According to r²SCAN, interstitial helium (Heᵢ) in C49 HfGe₂ has a binding energy of one added He atom of -2.90 eV, a volume that one added He atom takes up of 8.3 Å³ and a change of the cell's net moment with one He atom added of 0.00 μB.

At the r2SCAN+rVV10 level, interstitial helium (Heᵢ) in Nb₅S₂ (space group I4/mmm, tetragonal) shows a binding energy of one added He atom of -1.90 eV, a volume that one added He atom takes up of 33.0 Å³ and a change of the cell's net moment with one He atom added of 0.00 μB.

According to r²SCAN, interstitial helium (Heᵢ) in Hf₂CP (space group P6₃/mmc, hexagonal) has a binding energy of one added He atom of -3.05 eV, a volume that one added He atom takes up of 4.3 Å³ and a change of the cell's net moment with one He atom added of 0.00 μB.

According to r²SCAN, interstitial helium (Heᵢ) in KGa₂Mo₆N₉ (space group P6̄c2, hexagonal) has a binding energy of one added He atom of -0.12 eV, a volume that one added He atom takes up of 0.7 Å³ and a change of the cell's net moment with one He atom added of 0.00 μB.

At the r²SCAN level, interstitial helium (Heᵢ) in NaAgAl₂O₄ (space group Pc, monoclinic) (remark: in a cell of 16 atoms) shows a binding energy of one added He atom of -0.83 eV and a volume that one added He atom takes up of 4.0 Å³.

At the r²SCAN level, interstitial helium (Heᵢ) in Na₂GeO₃ (space group Cc, monoclinic) (remark: in a cell of 24 atoms) shows a binding energy of one added He atom of -0.35 eV and a volume that one added He atom takes up of 9.5 Å³.

At the r²SCAN level, interstitial helium (Heᵢ) in Ta₃Ge (space group I4̄, tetragonal) (remark: in a cell of 16 atoms) shows a binding energy of one added He atom of -3.52 eV and a volume that one added He atom takes up of 4.1 Å³.

At the r²SCAN level, interstitial helium (Heᵢ) in La₆Ce₃N₁₀ (space group R3̄m, rhombohedral) shows a binding energy of one added He atom of -1.19 eV, a volume that one added He atom takes up of 2.5 Å³ and a change of the cell's net moment with one He atom added of 0.00 μB.

At the r²SCAN level, interstitial helium (Heᵢ) in ordered ScSe₀.₂S₀.₈ (space group R3̄m, rhombohedral) shows a binding energy of one added He atom of -2.25 eV, a volume that one added He atom takes up of 8.3 Å³ and a change of the cell's net moment with one He atom added of 0.00 μB.

At the r²SCAN level, interstitial He in LuIr2Ge2 (space group P4/nmm) (remark: in a cell of 20 atoms) shows a binding energy of one added He atom of -2.00 eV and a volume that one added He atom takes up of 5.6 Å³.

At the r²SCAN level, interstitial helium (Heᵢ) in ZrPtSn (space group F4̄3m, cubic) (remark: in a cell of 12 atoms) shows a binding energy of one added He atom of -1.03 eV and a volume that one added He atom takes up of 2.7 Å³.

At the r²SCAN level, interstitial helium (Heᵢ) in delafossite AgAlO₂ (space group R3̄m, rhombohedral) (remark: in a cell of 16 atoms) shows a binding energy of one added He atom of -2.30 eV and a volume that one added He atom takes up of 6.0 Å³.